Formula	System	Method	Remark	Result
thermal ALD of Mo on Mo(110) from Mo((CH3)3CN)2(N(CH3)2)2, then B2H6	doses: 10 Pa for 2 s then 100 Pa for 10 s, with 5 s purges	a mean-field microkinetic model on RPBE//rev-vdW-DF2 (worse than guessing on published processes)	this model missed its lab check; the model has no sink for the precursor's carbon, so any that stays limits growth; saturation is unsure, as dense layers rebuild the surface; no growth of Mo, with solid MoB2 favoured; that may be false, as this functional puts deposition too far uphill	net Mo growth per cycle at 100 °C 0.00 atoms/nm²
Mo₃Si thermal ALD with alternating Mo(CO)₆ and Si₃H₈ pulses, Mo(CO)₆ first, on Si-terminated Mo₃Si(110)	doses: 10 Pa for 2 s then 100 Pa for 10 s, with 5 s purges	a mean-field microkinetic model on r²SCAN+rVV10//rev-vdW-DF2 (worse than guessing on published processes)	this model missed its lab check; growth from the precursor alone may be false; the model has no sink for the precursor's carbon, so any that stays limits growth; no growth of Mo3Si; that may be false, as this functional puts deposition too far uphill	net Mo growth per cycle at 100 °C 0.00 atoms/nm²; net Si growth per cycle at 100 °C 0.00 atoms/nm²; net Mo growth per cycle at 200 °C 0.00 atoms/nm²; net Si growth per cycle at 200 °C 0.00 atoms/nm²; net Mo growth per cycle at 300 °C 0.0092 atoms/nm²; net Si growth per cycle at 300 °C 0.018 atoms/nm²